Simulation summary

PET-OMat-S (machine-learned potential) gives Sc2InGa3Al6P12 (P1) a Voigt–Reuss–Hill shear modulus of 31.31 GPa, a Young's modulus (Voigt–Reuss–Hill average) of 82.10 GPa, a highest Γ-point phonon frequency of the simulation cell of 420.5 cm-1 and a formation energy referenced to the Pm phases of InGaAl2P4 and ScGaAl2P4 of 0.444 meV/atom.